First-principles data

Crystal; Symmetry; Case; Method; Remark; Result
gas-phase reaction ZnCl(NHEt) → ZnCl(NH2) + C2H4; -; -; PBE0-D3(BJ); -; "magnitude of the transition state's imaginary frequency 1188 cm-1; C-H distance in the transition state (breaking bond) 1.701 Å; N-C distance in the transition state (breaking bond) 1.562 Å; N-H distance in the transition state (forming bond) 1.155 Å"
the gas-phase ion-pair formation e⁻ + AgCl(NH3) → Ag(NH3)⁺ + Cl⁻ + e⁻; -; -; PBE0-D3(BJ)//ωB97X-D3(BJ); not checked against measurements; thermochemical threshold energy at 0 K 6.51 eV
alpha-quartz germanium dioxide; P3₁21, #152; vacancy–vacancy complex (VO–VO), charge +1, spin 1/2, about C1 symmetry, nucleus: Ge with 4 O at 1.70 to 1.92 Å, part of the defect, 4.74 Å from the atom with the most spin; HSE06; this charge is never the stable one; "quadrupole coupling eQVzz/h of ⁷³Ge -64.9 MHz; field-gradient asymmetry η 0.07; net spin on the atom (in its Voronoi cell) 0.000 electrons"
amorphous ternary oxide containing indium and gallium in a mole ratio of 1 to 1; -; "O atom (neighbours Ga at 1.87 Å (which has 4 O), Ga at 1.88 Å (4 O), Ga at 1.91 Å (3 O); 3.16 Å from the defect) at an O vacancy (charge 0; the missing O was bonded to 2 In and 1 Ga; nearest metals Ga at 1.5 Å, In at 1.7 Å, In at 2.7 Å, Ga at 3.1 Å and Ga at 3.2 Å)"; r2SCAN with half a core hole; "such values missed their lab check; a learned potential made the glass"; "shift of the onset of the O K-edge absorption (relative to the same atom without the defect) -0.36 eV; shift of the centroid of the O K-edge absorption (relative to the same atom without the defect) 0.16 eV"
gas-phase ion-pair formation e⁻ + dmp → (CH3)2NCH2CH2⁺ (rearranged) + CH2⁻ + e⁻; -; parent molecule: 3-dimethylaminopropyl radical; CCSD(T)//ωB97X-D3(BJ); not checked against measurements; thermochemical threshold energy at 0 K 8.22 eV
Si(100)-(2×1) with one Cl on each dimer atom and adsorbed NH₃; -; adsorbed without dissociation, 0.85/nm²; RPA@PBEsol//r2SCAN+rVV10; not checked against measurements; adsorption energy (negative if bound) -0.09 eV
the gas-phase reaction Te(NH2)2 → Te(NH2) + NH2; -; -; CCSD(T)//PBE0-D3(BJ); not checked against measurements; bond dissociation enthalpy at 298 K 230.8 kJ/mol
vacuum-separated ZrO₂ (101) slab containing 5 cation planes and constructed from the tetragonal structure (space group P42/nmc); -; top and bottom surfaces each with 3 HCl added per 45 Å², Miller indices of the 3.6 × 3.6 × 5.2 Å cell; r2SCAN+rVV10; not checked against measurements; "surface energy (mean of both faces, relative to the crystal and free HCl at 0 K) -0.14 J/m²; energy relative to the bulk monoclinic (P21/c) phase and free HCl at 0 K 20.7 meV per cation; energy of the crystal that it was cut from relative to the bulk monoclinic (P21/c) phase 60.9 meV per cation; energy change from the bare film (per HCl taken up, negative if favorable) -1.516 eV"
amorphous In-Ga-Zn oxide (In:Ga:Zn = 2:1:1); -; "In atom (with a share of the trapped electrons; neighbours O at 2.09, 2.17, 2.18, 2.21 and 2.42 Å; nearest metal Ga at 2.80 Å; 2.01 Å from the defect) at an O vacancy (charge 0; the missing O was bonded to 2 In, 1 Ga and 1 Zn; nearest metals Ga at 1.7 Å, In at 2.0 Å, In at 2.2 Å, Zn at 2.2 Å and Zn at 3.1 Å)"; r2SCAN; "such values missed their lab check, which had only other elements; a learned potential made the glass; it may ionize in a larger cell"; "quadrupole coupling C_Q of ¹¹⁵In 133 MHz; field-gradient asymmetry η 0.60"
an adlayer of NO on Ni-terminated δ-Ni2Si(100) (axes b < a < c); -; 1.05 nm² cell; rev-vdW-DF2; not checked against measurements; "mean adsorption energy per adsorbate (negative if bound) (1.0 per nm²) -2.17 eV; mean adsorption energy per adsorbate (negative if bound) (3.8 per nm²) -2.21 eV; mean adsorption energy per adsorbate (negative if bound) (4.8 per nm²) -2.09 eV; mean adsorption energy per adsorbate (negative if bound) (5.7 per nm²) -1.99 eV; mean adsorption energy per adsorbate (negative if bound) (7.6 per nm²) -1.88 eV; mean adsorption energy per adsorbate (negative if bound) (9.6 per nm²) -1.75 eV"
gas-phase dissociative ionization e⁻ + TaCl5(NCMe) → TaCl4(NCMe) + Cl⁺ + 2 e⁻; -; NCMe: acetonitrile; r2SCAN-D4//ωB97X-D3(BJ); not checked against measurements; thermochemical threshold energy at 0 K 16.75 eV
InGaZnO₄ (amorphous, quench rate = 3 K/ps); -; "Zn atom (bonded to 4 O; 2.55 Å from the defect) at an O vacancy holding one H (charge +1; as H on metal; the missing O was bonded to 3 Ga; nearest metals Ga at 1.6 Å, Ga at 2.1 Å, Ga at 2.7 Å, Ga at 2.8 Å and In at 3.3 Å)"; LAK on r2SCAN geometries; "such values missed their lab check; a learned potential made the glass; includes a lasting rearrangement of the glass"; quadrupole coupling C_Q of ⁶⁷Zn -17.8 MHz